Calculated properties

| crystal | space group | system | method | remark | me* [mₑ] | lab value |
|---|---|---|---|---|---|---|
| Zn₃SSeTe | P3m1 | under biaxial strain of -1.5% in the (0001) plane | GLLB-SC | - | 0.13 | - |
| 14H-SiC | P3m1 | +1% biaxial strain in the (0001) plane | GGA-PBE | - | 0.45 | unstrained SiC (phase not stated): electron mass 0.6 m_e |
| Hf₃ZrO₈ | Amm2 | - | GGA-PBE | - | 0.89 | - |
| CdZnSc4O8 | F-43m | +4.5% shear strain between [110] and [001] | GGA-PBEsol | - | 0.38 | - |
| NaLuTi₂O₆ | Amm2 | under an applied pressure of 2.5 GPa | r2SCAN+rVV10 | doubtful: the k-points may have missed a band edge, or a crossing of bands | 1.69 | - |
| rhombohedral CsGeBr₃ | R3m | +1.5% [0001]/[112̄0] shear strain | r2SCAN+D3(BJ) | - | 0.14 | - |
| anatase (TiO₂) | - | - | DFT-LDA | - | 0.54 | electron mass 1 m_e (anatase, single crystal) |
| Cd₅HgTe₆ | P3m1 | - | GGA-PBE | doubtful: the gap is so narrow that the bands may be inverted | 0.03 | - |
| KCuTiN₂ | P4̄m2 | under biaxial strain of +1% in the (001) plane | LDA (VWN) | - | 0.46 | - |
| BaSrZrPbO₆ | Pmm2 | - | r2SCAN meta-GGA | - | 0.32 | - |
| scheelite-type YAsO₄ | - | - | r2SCAN+rVV10 | - | 0.50 | - |
| B6AlSb7 | Cm | +1.2% uniaxial strain along [100] | GGA-PBE | doubtful: the gap is so narrow that the bands may be inverted | 0.31 | - |
| Na₂Li₂OSe | R3m | - | PBE+D3 | - | 0.31 | - |
| CsYZr₂O₆ | P4/mmm | - | GGA-PBE | - | 0.53 | - |
| LiCuCl₂ | R3̄m | under an applied pressure of 3 GPa | r2SCAN meta-GGA | - | 0.41 | - |
| Y2ScAlN4 | R-3m | - | GGA-PBE | doubtful: the gap is so narrow that the bands may be inverted | 0.25 | - |
| Ge₈SSe₇ | Pm | under biaxial strain of +1.5% in the (001) plane | GGA-PBE | - | 0.26 | - |
| BiGe₂SbTe₅ | P3m1 | - | GGA-PBE | - | 0.10 | - |
| B₆N₅P | Cm | under biaxial strain of -1.2% in the (001) plane | GFN1-xTB (tight binding) | - | 1.41 | - |
| LuZn3PAs2 | P-6m2 | +0.5% uniaxial strain along [0001] | PBEsol+U | - | 0.10 | - |
| Zn₆S₃SeTe₂ | P3m1 | - | GGA-PBEsol | - | 0.12 | - |
| CsRbTeI₆ | F4̄3m | uniaxial strain ε = +1.5% along [001] | GGA-PBE | - | 0.32 | - |
| LiCl | P6₃/mmc | - | GLLB-SC | - | 0.50 | - |
| HfZrGeTiO₈ | I4̄ | - | GGA-PBE | - | 2.36 | - |
| Sr₃Ti₂SnO₉ | P4/mmm | uniaxial strain ε = -1.6% along [001] | GGA-PBEsol | - | 0.61 | - |
| HfZr3O8 | P-4m2 | -3% biaxial strain in the (001) plane | GGA-PBE | - | 0.98 | - |
| NaBiTi2O6 | P4/mmm | - | vdW-DF-C09 | - | 0.66 | - |
| ScNbO₄ | P4̄m2 | - | GGA-PBEsol | doubtful | 0.60 | - |
| MoWS₄ | P6̄m2 | under biaxial strain of +1.6% in the (0001) plane | GLLB-SC | - | 0.62 | - |
| ZnGaAlO₄ | R3m | +1.12% [112̄0]/[11̄00] shear strain | GGA-PBEsol | - | 0.27 | - |
| Ba2S3 | I41md | +1.5% uniaxial strain along [001] | GGA-PBEsol | - | 0.63 | - |
| GaAlN2 | Pmn21 | - | GGA-PBE | - | 0.23 | - |